Computed values

With PBE, we obtain for the (11-20) surface of wurtzite CdS (space group P63mc) (8.4 Å film) a surface formation energy of 0.31 J m⁻². With PBEsol, we obtain for the (010) surface of SnO<sub>2</sub> (space group Pbca, orthorhombic) (14.5 Å film) a CBM depth below vacuum of 6.69 eV. In experiments on SnO2 (P42/mnm), the electron affinity is 4.8 eV. With PBEsol, we obtain for the (11-20) surface of ordered Ga<sub>0.75</sub>Al<sub>0.25</sub>P<sub>0.5</sub>As<sub>0.5</sub> (space group R3m, rhombohedral) (7.9 Å film) a theoretical direct gap E<sub>g</sub>,dir of 1.485 eV. With WC, we obtain for the (11-20) surface of TaAl (space group P-6m2, hexagonal) (7.3 Å film) an E<sub>vac</sub> − E<sub>F</sub> of 4.03 eV.